Simulation summary

According to r2SCAN+rVV10, the (101) surface of CsGe2Cl5 (Pmn21) has an E_surf of 0.2 J/m².
According to r2SCAN+rVV10 with independent particles and HSE06's gap, at 589 nm, orthorhombic InS (Pnnm, no. 58) has a birefringence at 589 nm (if below the direct band gap) of 0.610 and a sub-direct-gap refractive index n(589 nm) of 3.23.
At the DFT-r2SCAN level, AgGa2AsS2 (I-4m2) shows an atomic volume of 22 Å^3/atom.
At the r2SCAN+rVV10 level, Y15Bi4Mg5AsSe15(1 0 0) (P4/mmm, no. 123) shows an E_surf of 0.5 J/m².
At the DFT-HSE06 level, Ca2MgHgS4 (P-3m1, no. 164) shows a theoretical minimum direct band gap of 3.23 eV.
According to DFT-r2SCAN, Ac5Pb3Ge (P63/mcm) has a theoretical density of 9.04 g/cm3, a formation energy with respect to competing phases of 45 meV/atom, an atomisation energy per atom of 4.09 eV per atom and a DOS at EF of 0.81 per eV per atom.
According to DFT-HSE06, Cs2GeTe3 (P-1, no. 2) has a theoretical minimum direct band gap of 1.73 eV and a theoretical density of 4.13 g/cm3.
At the DFT-r2SCAN level, MnFeB6 (P-6m2, no. 187) shows a formation energy per atom of -0.1 eV per atom.
At the r2SCAN+rVV10 level, CoAsTe(1 1 0) (Pmn2_1, no. 31) (spin polarization neglected) shows an E_surf of 0.9 J/m².
According to r2SCAN+U+rVV10, DyCuO3 (Pnma, no. 62) (remark: 4f levels left out) has a theoretical Kane energy at the minimum direct band gap of 0.49 eV and a theoretical energy of the absorption threshold above the fundamental gap of 0.15 eV.
At the DFT-r2SCAN level, Ta5Nb4Ni28(0 0 1) (C2/m, no. 12) (spin polarization neglected) shows an E_surf of 2.7 J/m².
According to DFT-PBEsol, Fe5OsBe4Si6 (P4/mmm, no. 123) has a net magnetization of 0.0 μ_B/atom.
At the strained cells' stresses (r2SCAN) level, K2GaAlSn4 (P2_1, no. 4) (temperature: 900, bands: hse06, carriers: electrons, doping: 19) shows a longitudinal (P-wave) modulus fed into AMSET of 78 GPa.
According to isotropic Eliashberg theory in r2SCAN, Cu3ZnS4 (P-43m, no. 215) has a superconducting critical temperature Tc from the isotropic Eliashberg equations of 1.0 K.
At the DFT-r2SCAN level, FeNi2(0 0 1) (I4/mmm, no. 139) shows a work function φ of 4.4 eV.
According to DFT-HSE06, Eu2HoTaO6 (P2_1/c, no. 14) (remark: 4f levels left out) has a theoretical band-gap energy of 2.1 eV.
At the DFT-r2SCAN level, LiTiO2 (I4_1/amd, no. 141) (remark: the magnetic order is undecided) shows a net magnetization of 0.0 μ_B/atom.
According to r2SCAN+rVV10, TlNbI4Br2 (P1, no. 1) has a shear modulus G of 3.9 GPa and an elastic modulus (E) of 10.5 GPa.
At the DFT-r2SCAN level, CaPr3Ni4 (P-6m2, no. 187) shows an incompressibility of 43 GPa.
At the DFT-HSE06 level, Al2TeSe4 (I4/m, no. 87) shows a theoretical band-gap energy of 2.2 eV.
According to DFT-r2SCAN, Fe2Ga3N5 (Cmc2_1, no. 36) has a net magnetization of 0.0 μ_B/atom.
According to r2SCAN+rVV10, HfNb2Bi (P42/mmc) has a theoretical band-gap energy of 0.0 eV.
At the r2SCAN+rVV10 level, Sr3NdO4 (P2/c, no. 13) (remark: 4f moments left out) shows a net magnetization of 0.0 μ_B/atom.
At the DFT-r2SCAN level, ZnSi2Se(0001) (R3m, no. 160) (remark: may be polar) shows an E_surf of 0.9 J/m².